r2SCAN meta-GGA predicts that anilite Cu₇S₄ has a crystallographic density Dx of 5.70 g/cm3, an E_hull (compound itself excluded from the hull) of 6 meV/atom, a cohesive energy Ec of 3.79 eV per atom and a DOS at the Fermi level of 0.39 per eV per atom. In the lab, it shows a density of 5.68 g/cm³ (anilite, X-ray density).

r2SCAN meta-GGA gives KAlTe2 [I4/mcm] a crystallographic density Dx of 4.07 g/cm3, an E_hull (compound itself excluded from the hull) of -68 meV/atom and a cohesive energy Ec of 3.21 eV per atom.

r2SCAN+rVV10 gives MgAl₂GeN₄ [Pmn2₁] a crystallographic density Dx of 3.91 g/cm3, an E_hull (compound itself excluded from the hull) of 5 meV/atom and a cohesive energy Ec of 5.30 eV per atom.

r2SCAN+rVV10 predicts that thorutite (ThTi₂O₆) has a crystallographic density Dx of 6.12 g/cm3, an E_hull (compound itself excluded from the hull) of 10 meV/atom and a cohesive energy Ec of 7.36 eV per atom. When it is measured, the density is 6 g/cm³ (β, brannerite, single crystal, directly measured).